Simulation summary

According to r²SCAN+rVV10, a cubic Na(100)/cubic SrTe(100) junction has a d_min (film–substrate) of 3.05 Å and an interface dipole potential of 0.225 eV.
At the r²SCAN+rVV10 level, a rhombohedral BaSnF6(11-20)/orthorhombic Ag3PS4(010) junction shows an ideal work of separation of 0.242 J/m², a d_min (film–substrate) of 2.69 Å and an interface dipole potential of -0.0187 eV.
At the DFT-r2SCAN level, a-SiO2/a-HfO2 (oxide layer: 75% Li + 25% Sr) (remark: a learned potential made the glass) shows a shift in threshold voltage of -1.03 V, an added thickness of 1.34 Å and an energy per cation relative to the crystalline oxide of -0.854 eV.
At the r²SCAN+rVV10 with HSE06 band edges level, tetragonal ZrO2(001) with a cubic Au(111) overlayer (remark: this method failed a lab check: a barrier's change between two metals on one substrate) shows an n-type SBH of 1.38 eV and a p-type SBH of 4.32 eV. Experiment gives Au on ZrO2 a Schottky barrier for electrons of 3.5 eV (ALD film on (100) Si, internal photoemission).
According to r²SCAN+rVV10, a cubic NbFeSb(100)/cubic GaAs(100) junction, fit 2 has an ideal work of separation of 2.63 J/m², a d_min (film–substrate) of 2.33 Å and an interface dipole potential of -0.724 eV.
According to r²SCAN+rVV10, a monoclinic Pt3Si(10-1)/orthorhombic FeAs2(010) junction has a d_min (film–substrate) of 2.39 Å and an interface dipole potential of 0.309 eV.
According to r²SCAN+rVV10, a cubic TaN(100)/rhombohedral NaHoS2(10-11) junction has a d_min (film–substrate) of 2.32 Å and an interface dipole potential of -0.0340 eV.
At the r²SCAN+rVV10 level, a cubic TiN(100)/cubic K2O(111) junction shows a d_min (film–substrate) of 2.93 Å and an interface dipole potential of 0.936 eV.
At the r²SCAN+rVV10 with HSE06 band edges level, tetragonal ScVO4(100) with a rhombohedral RbTmO2(0001) overlayer (remark: 4f levels left out) shows a VBM of RbTmO2 relative to ScVO4 of 3.01 eV and a CBM of RbTmO2 relative to ScVO4 of 3.99 eV.
According to r²SCAN+rVV10, a rhombohedral Ni3S2(10-11)/tetragonal Ca4P2O(001) junction (remark: this method failed a lab check: work of separation) has an ideal work of separation of 1.30 J/m².
At the r²SCAN+rVV10 level, R-3m RbSmO2(10-14) on I-42d CuGaSe2(110) shows an ideal work of separation of 0.660 J/m², a d_min (film–substrate) of 1.81 Å and an interface dipole potential of -2.02 eV.
According to r²SCAN+rVV10, an orthorhombic BaNb2O6(001)/orthorhombic YCuS2(100) junction has an ideal work of separation of 1.59 J/m², a d_min (film–substrate) of 2.30 Å and an interface dipole potential of -1.50 eV.